Calculated properties

Within PBEsol+D4, Cs2KOI (P4/mmm) (remark: doubtful: the cell and its end members may not have kept one structure) is found to have a ΔE_mix vs. Pm-3m K3OI and Pm-3m Cs3OI of 10.72 meV atom⁻¹.